α-cristobalite SiO2(101) with 4.9 single silanols per nm², etch step (*O)3Sn(OH) + HCl(g) → (*O)3SnCl + H2O(g) (HCl replacing OH; Sn in place of the reacting Si atom), 1.63 nm² cell by r2SCAN+rVV10 (remark: the saddle covers only a later part of the step; so low a frequency is only rough) -> lower bound on the imaginary frequency of the transition state 83 cm^-1